Compound  System  Theory  Remark  Result
hydroxylated α-Al2O3(0001), with 15.3 bridging OH per nm²  O atom (in C6H14O3V; bonded to C and V; accepting an H bond from O; one of 2 alike) of the adsorbed product of the step O-H* + VO(OiPr)3 → O-VO(OiPr)2* + iPrOH, coverage 0.73 per nm²  HSE06 ΔSCF on r²SCAN+rVV10 geometries  its lab check passed, but had no case like this; the product may have lower forms  O 1s binding energy (referenced to the vacuum level of the adsorbate-free surface, calibrated to one measured line) 536.01 eV; ΔE_B(O 1s) relative to the substrate line 1.85 eV
bare (111)-oriented copper surface  O atom (bonded to C and Si; one of 2 alike) of intact adsorbed Si(OMe)4, θ = 1.14 nm⁻²  RPBE ΔSCF on r²SCAN+rVV10 geometries  its lab check passed, but had no case like this; the hole is probably overscreened in this small cell  O 1s core-level binding energy (CLBE, Fermi-level reference, aligned to one measured peak) 533.14 eV
bare (111)-oriented iridium surface  O atom (bonded to C and Ir; one of 3 alike) of intact adsorbed Ir(acac)3, θ = 0.63 nm⁻²  PBEsol ΔSCF on r²SCAN+rVV10 geometries  its lab check passed, but had no case like this; a charge-transfer final state, so the main line may lie higher  O 1s core-level binding energy (CLBE, Fermi-level reference, aligned to one measured peak) 532.05 eV
amorphous HfO2 with 6.7 OH per nm²  surface O atom (bonded to 2 Hf, and to Hf of the adsorbate; 1.5 Å below the adsorbate-free surface's top heavy atom) beside the adsorbed product of the step O-H* + O-Hf(C5H5)(NMe2)2* → (O)2Hf(C5H5)(NMe2)* + HNMe2 (earlier: HfCp(NMe2)3 binds at O-H and loses NMe2 as HNMe2), coverage 0.84 per nm²  HSE06 ΔSCF on r²SCAN+rVV10 geometries  its lab check passed, but had no case like this; one small patch, and a learned potential made the glass; the product may have lower forms  O 1s binding energy (referenced to the vacuum level of the adsorbate-free surface, calibrated to one measured line) 534.57 eV; ΔE_B(O 1s) relative to the substrate line 0.22 eV
bare hexagonal La2O3(0001)  O atom (bonded to C, and to 3 La of the surface) of intact adsorbed Mo(CO)6, coverage 0.83 per nm²  HSE06 ΔSCF on r²SCAN+rVV10 geometries  its lab check passed, but had no case like this; a bond of the surface opens; a little less sure, as it converged slowly  O 1s binding energy (referenced to the vacuum level of the adsorbate-free surface, calibrated to one measured line) 535.61 eV
a-Ta₂O₅ functionalized with OH at 4.7 groups/nm²  surface O atom (bonded to H and Ta, and to Al of the adsorbate; 2.3 Å below the adsorbate-free surface's top heavy atom) beside the adsorbed product of the step O-H* + O-AlEt2* → (O)2AlEt* + C2H6 (earlier: AlEt3 monomer binds at O-H and loses Et as C2H6), θ = 0.79 nm⁻²  PBEsol ΔSCF on r²SCAN+rVV10 geometries  its lab check passed, but had no case like this; one small patch, and a learned potential made the glass; the surface is metastable, as it has a lower form; the product may have lower forms  O 1s binding energy (referenced to the vacuum level of the adsorbate-free surface, calibrated to one measured line) 537.03 eV; ΔE_B(O 1s) relative to the substrate line 1.69 eV
amorphous SiO₂ surface at a coverage of 4.1 F atoms per nm²  surface O atom (bonded to 2 Si, and to Mo of the adsorbate; 2.0 Å below the adsorbate-free surface's top heavy atom) beside reacted Mo(NMe2)4 (inserted into a surface Si-O bond), θ = 0.69 nm⁻²  HSE06 ΔSCF on r²SCAN+rVV10 geometries  its lab check passed, but had no case like this; one small patch, and a learned potential made the glass; the surface is metastable, as it has a lower form; other products may be lower  O 1s binding energy (referenced to the vacuum level of the adsorbate-free surface, calibrated to one measured line) 538.66 eV; ΔE_B(O 1s) relative to the substrate line -0.15 eV
bare TiN(100)  O atom (in CO; bonded to C) of the adsorbed product of the step CCTBA → CO* + C11H10Co2O5* (CCTBA dissociates at its Co-C bond), coverage 0.86 per nm²  RPBE ΔSCF on r²SCAN+rVV10 geometries  its lab check passed, but had no case like this; the product may have lower forms  O 1s core-level binding energy (CLBE, Fermi-level reference, aligned to one measured peak) 533.12 eV
W(110), with half a layer of O in threefold hollows (2×1)  surface O atom (bonded to 3 W, and to Hf of the adsorbate; 0.1 Å above the adsorbate-free surface's top heavy atom; one of 2 alike) beside reacted HfCl4 (split into Cl3Hf (on O and W) and Cl (on W)), coverage 0.88 per nm²  r²SCAN ΔSCF on r²SCAN+rVV10 geometries  its lab check passed, but had no case like this; other products may be lower  O 1s core-level binding energy (CLBE, Fermi-level reference, aligned to one measured peak) 531.14 eV
Si(100)-(2×1) with the dangling bond of every dimer atom saturated by one F  O atom (in C5H2F6O2; bonded to H and C; donating an H bond to O) of reacted hexafluoroacetylacetone (enol) (inserted into a surface Si-Si bond), θ = 0.85 nm⁻²  r²SCAN ΔSCF on r²SCAN+rVV10 geometries  its lab check passed, but had no case like this; other products may be lower  O 1s binding energy (referenced to the vacuum level of the adsorbate-free surface, calibrated to one measured line) 539.28 eV
AlN(0001), with OH on three in four of the top Al atoms and H2O on the rest  surface O atom (bonded to Al, and to B of the adsorbate; level with the adsorbate-free surface's top heavy atom) beside intact adsorbed BCl3, coverage 1.00 per nm²  r²SCAN ΔSCF on r²SCAN+rVV10 geometries  its lab check passed, but had no case like this; the slab has an unscreened polarization field; the surface is metastable, as it has a lower form; the slab's own field lowers the top's lines by roughly 0.55 eV against the substrate's; a bond of the surface opens  O 1s binding energy (referenced to the vacuum level of the adsorbate-free surface, calibrated to one measured line) 535.76 eV
hydroxyl-terminated MgO(111) with 13.1 bridging OH groups per square nanometer  surface O atom (bonded to 2 H and 3 Mg; donating 2 H bonds to O; 0.3 Å above the adsorbate-free surface's top heavy atom) beside reacted WF6 (split into F5OW (with O from the slab, with no bond to the surface) and F (on Mg)), θ = 1.09 nm⁻²  r²SCAN ΔSCF on r²SCAN+rVV10 geometries  its lab check passed, but had no case like this; other products may be lower  O 1s binding energy (referenced to the vacuum level of the adsorbate-free surface, calibrated to one measured line) 536.44 eV; ΔE_B(O 1s) relative to the substrate line 4.21 eV; O 1s initial-state shift vs. the substrate line 3.28 eV; O 1s core-level shift from the substrate line (final-state part only) 0.93 eV